{"formula": "non-crystalline Si0.62Mg0.17Y0.11B0.1O1.255N0.314", "xc": "r2SCAN", "remark": "a learned potential made the glass", "static dielectric constant": 7.40}
{"formula": "non-crystalline 50B2O3·16.7Al2O3·33.3ZnO", "xc": "r2SCAN with HSE06's shift", "remark": "a learned potential made the glass", "calculated Tauc gap [eV]": 5.54, "refractive index at 633 nm": 1.597}
{"formula": "non-crystalline 55.3TiO2·38.3HfO2·6.4Al2O3", "xc": "r2SCAN", "remark": "a learned potential made the glass", "static dielectric constant": 21.4}
{"formula": "amorphous Si79Sr21 oxynitride with 19% N", "xc": "r2SCAN with HSE06's shift", "remark": "a learned potential made the glass", "calculated Tauc gap [eV]": 5.39, "refractive index at 633 nm": 1.642}
{"formula": "non-crystalline 34.1B2O3·48.5SiO2·17.4P2O5", "xc": "r2SCAN with HSE06's shift", "remark": "a learned potential made the glass", "calculated Tauc gap [eV]": 7.67, "refractive index at 633 nm": 1.469}
{"formula": "non-crystalline Zr0.67Hf0.17Ba0.16O1.183N0.438", "xc": "r2SCAN", "remark": "a learned potential made the glass", "static dielectric constant": 22.8}
{"formula": "non-crystalline 59.8SiO2·14.9P2O5·25.3MgO", "xc": "r2SCAN+rVV10", "remark": "a learned potential made the glass", "density [g/cm³]": 2.490, "Young's modulus [GPa]": 66.8, "mean coordination of the cations": 4.19, "mean bond length [Å]": 1.701, "formation energy [eV/atom]": -2.80}
{"formula": "non-crystalline Si0.87Ca0.13O0.695N0.783", "xc": "r2SCAN+rVV10", "remark": "a learned potential made the glass", "density [g/cm³]": 2.834, "Young's modulus [GPa]": 152, "mean coordination of the cations": 4.31, "mean bond length [Å]": 1.843, "formation energy [eV/atom]": -1.96}
{"formula": "amorphous Zn49Mg26Al18Ga7 oxide", "xc": "r2SCAN", "remark": "a learned potential made the glass", "static dielectric constant": 11.8}
{"formula": "non-crystalline 60.7In2O3·17.9Al2O3·10.7SiO2·10.7SnO2", "xc": "r2SCAN+rVV10", "remark": "a learned potential made the glass", "density [g/cm³]": 5.978, "Young's modulus [GPa]": 109, "mean coordination of the cations": 5.41, "mean bond length [Å]": 2.073, "formation energy [eV/atom]": -2.13}
{"formula": "non-crystalline 45SnO2·19.4Al2O3·18.6In2O3·17.1Ga2O3", "xc": "r2SCAN with HSE06's shift", "remark": "a learned potential made the glass", "calculated Tauc gap [eV]": 2.77, "refractive index at 633 nm": 1.969}
{"formula": "non-crystalline In17Si19Se64", "xc": "r2SCAN with HSE06's shift", "remark": "a learned potential made the glass", "refractive index at 1550 nm": 2.364}
{"formula": "non-crystalline 61.5ZrO2·29.2SiO2·4.2Ta2O5·5.2HfO2", "xc": "r2SCAN+rVV10", "remark": "a learned potential made the glass", "density [g/cm³]": 5.026, "Young's modulus [GPa]": 117, "mean coordination of the cations": 5.68, "mean bond length [Å]": 2.018, "formation energy [eV/atom]": -3.40}
{"formula": "amorphous In69Ge26Sn5 oxide", "xc": "r2SCAN", "remark": "a learned potential made the glass", "static dielectric constant": 13.8}
{"formula": "amorphous B58Si24Y18 oxynitride with 43% N", "xc": "r2SCAN with HSE06's shift", "remark": "a learned potential made the glass", "calculated Tauc gap [eV]": 4.87, "refractive index at 633 nm": 1.799}
{"formula": "non-crystalline 75.4In2O3·24.6SiO2", "xc": "r2SCAN+rVV10", "remark": "a learned potential made the glass", "density [g/cm³]": 6.281, "Young's modulus [GPa]": 103, "mean coordination of the cations": 5.41, "mean bond length [Å]": 2.102, "formation energy [eV/atom]": -1.97}